Calculated properties

We ran GGA-PBEsol on K4AuCl3 (Pm-3m) and found that its volume per atom is 32 Å³ per atom. We ran r2SCAN meta-GGA on ZrTa$_2$Nb$_2$ (C2/m, monoclinic) and found that its density is 11.22 g/cm³, its nearest-neighbor distance averaged over all atoms is 2.831 Å, its cell length a is 13.95 Å, its lattice constant b is 4.687 Å, its length of lattice vector c is 2.919 Å and its lattice parameter β (conventional cell) is 97.66 degrees. When ScTiAl$_6$ (P4/mmm, tetragonal) is calculated with SCAN (remark: doubtful: it includes the strain energy of another functional's geometry), the ΔE$_f$ is -0.4 eV atom⁻¹. We ran HISS+SOC on HgTl2PbBr4 (C2/m) and found that its theoretical minimum direct band gap is 2.909 eV. When La4PAsSb2 (P2/m) is calculated with N12, the ΔE$_f$ is -1.3 eV atom⁻¹. We ran PBE0 on In5AlN6 (R3) and found that its theoretical energy gap is 2.0 eV. When TiNb$_2$CN$_2$ (I4mm, tetragonal) is calculated with HSE03, the DOS within ~0.2 eV of E$_F$ is 0.334 states/eV per atom. When CoPt3 (C2/m) (+1.2% biaxial strain in the (001) plane) is calculated with DFT-LDA, the DOS within ~0.2 eV of E$_F$ is 1.302 states/eV per atom, the mean Fermi speed is 3.114 10⁵ m/s, the spin polarization near E$_F$ is -29.08 % and the maximum site-projected spin moment is 1.956 μ_B. In experiments on unstrained CoPt3 (Cu3Au type, Pm-3m), the ordered moment is 1.64 μB (for Co, atomically ordered). We ran BEEF-vdW on SnPbGe7Si (Cm) and found that its theoretical energy gap is 0.0 eV. When InAl$_4$P$_3$As$_2$ (Imm2, orthorhombic) is calculated with HSE06 hybrid DFT, the volume per atom is 22 Å³ per atom. When Fe$_2$AsPTe$_2$ (P-1, triclinic) is calculated with HSE06 hybrid DFT, the maximum zone-centre vibrational frequency of the computational cell is 422.3 cm^-1 and the ΔE$_{mix}$ vs. P21/c FePTe and P21/c FeAsTe is 8.339 meV per atom. When Pb$_3$HgS$_4$ (P4/mmm, tetragonal) is calculated with PET-OMat-S (machine-learned potential), the elastic stiffness c44 is 15.67 GPa, the ν (Hill average) is 0.306, the longitudinal sound velocity v$_l$ (polycrystalline) is 3.353 km s⁻¹, the S-wave velocity of the polycrystalline material is 1.774 km s⁻¹ and the Θ$_D$ (elastic) is 199.7 K. When AuP (Imma, orthorhombic) is calculated with GGA-PBEsol, the cell length a is 3.248 Å, the length of lattice vector c is 5.538 Å, the density is 9.385 g/cm³ and the nearest-neighbor distance averaged over all atoms is 2.264 Å. When CdHg2MgS4 (Cm) is calculated with MACE-MPA-0 (machine-learned potential), the ΔE$_f$ is -0.6 eV atom⁻¹. We ran r2SCAN meta-GGA on MgZr$_2$Rh$_3$ (P4/mmm, tetragonal) and found that its theoretical energy gap is 0.0 eV. We ran PET-MAD-S 1.6 (machine-learned potential) on Ag$_2$CdSiS$_3$Te (Cm, monoclinic) and found that its lowest zone-centre optic mode frequency (negative when imaginary) is 40.59 cm^-1. We ran SCAN0 on Rb2CsIrO6 (Fm-3m) and found that its theoretical minimum direct band gap is 2.231 eV and its median of the energy distribution of optical transitions is 3.800 eV. When iron disilicide (P4/mmm, tetragonal) (-2% uniaxial strain parallel to [001]) is calculated with rVV10, the lowest zone-centre optic mode frequency (negative when imaginary) is 226.6 cm^-1. We ran GGA-PBEsol on Pb$_7$ZnTe$_8$ (Pmmm, orthorhombic) and found that its lowest zone-centre optic mode frequency (negative when imaginary) is -96.81 cm^-1. When Ti$_2$GaAl$_3$ (Cmmm, orthorhombic) is calculated with PET-OMat-S (machine-learned potential), the lowest zone-centre optic mode frequency (negative when imaginary) is 151.5 cm^-1. We ran GGA-PBEsol on Al$_3$GaP$_2$Sb$_2$ (C2, monoclinic) and found that its ΔE$_f$ is -0.3 eV atom⁻¹. When ZnCrF$_6$ (R-3, rhombohedral) is calculated with GAM, the lowest zone-centre optic mode frequency (negative when imaginary) is 99.29 cm^-1. We ran PET-OMAD-S (machine-learned potential) on Nb5WSn2 (P-4m2) and found that its volume per atom is 18 Å³ per atom. We ran HSE06 hybrid DFT on ZnCd$_3$Te$_4$ (Amm2, orthorhombic) and found that its theoretical minimum direct band gap is 1.576 eV. We ran r2SCAN meta-GGA on PbSn3Se4 (Cmmm) and found that its volume per atom is 28 Å³ per atom. When Pt$_3$Se$_8$ (R-3, rhombohedral) is calculated with r2SCAN meta-GGA, the volume per atom is 21 Å³ per atom. We ran TM on BaAu$_3$Si (I4mm, tetragonal) and found that its DOS within ~0.2 eV of E$_F$ is 0.400 states/eV per atom. When Ba$_4$Cd$_4$SiGe$_3$ (I4mm, tetragonal) is calculated with SevenNet-0 (machine-learned potential), the K$_0$ is 27 GPa. We ran PET-OMat-S (machine-learned potential) on SrCaAg$_3$In (Cm, monoclinic) and found that its maximum zone-centre vibrational frequency of the computational cell is 158.5 cm^-1 and its ΔE$_{mix}$ vs. Cm Sr$_2$Ag$_3$In and Cm Ca$_2$Ag$_3$In is 3.639 meV per atom. When K$_2$TlAsI$_6$ (R3, rhombohedral) is calculated with GGA-PBEsol, the volume per atom is 42 Å³ per atom. We ran HSE06 hybrid DFT on Y$_2$RuNi (P4/mmm, tetragonal) and found that its elastic stiffness c33 is 180.1 GPa, its elastic stiffness c44 is 39.33 GPa, its ν (Hill average) is 0.287, its longitudinal sound velocity v$_l$ (polycrystalline) is 4.826 km s⁻¹, its S-wave velocity of the polycrystalline material is 2.638 km s⁻¹ and its Θ$_D$ (elastic) is 326.4 K. We ran rVV10 on BiTeF (P3m1) (-0.8% uniaxial strain along [11-20]) (remark: doubtful: it relaxed to a cell whose proportions differ from the given one's by over 8%) and found that its volume per atom is 26 Å³ per atom.